Simulation summary

G₀W₀@r2SCAN (with r2SCAN's spin-orbit coupling added) gives AsSe2Te [P1, no. 1] a theoretical G0W0+SOC direct band gap of 1.76 eV and a lowest direct bandgap relative to the fundamental bandgap (one-shot GW with spin-orbit interaction) of 0.29 eV.

G₀W₀@r2SCAN (with r2SCAN's spin-orbit coupling added) gives alpha-tin monoselenide a theoretical G0W0+SOC direct band gap of 1.20 eV and a lowest direct bandgap relative to the fundamental bandgap (one-shot GW with spin-orbit interaction) of 0.21 eV.

G₀W₀@r2SCAN (with r2SCAN's spin-orbit coupling added) gives AcInSe2 [I4_1/amd, no. 141] a theoretical G0W0+SOC direct band gap of 1.67 eV and a lowest direct bandgap relative to the fundamental bandgap (one-shot GW with spin-orbit interaction) of 0.54 eV.

G₀W₀@r2SCAN (with r2SCAN's spin-orbit coupling added) gives bismuth zinc titanate [P1, no. 1] a theoretical G0W0+SOC direct band gap of 4.44 eV and a lowest direct bandgap relative to the fundamental bandgap (one-shot GW with spin-orbit interaction) of 0.19 eV.